Simulation summary

Task: estimate the HSE06 result for KAlSe<sub>2</sub> (I-42d) (P = 2 GPa).
Answer: theoretical smallest direct gap 3.801 eV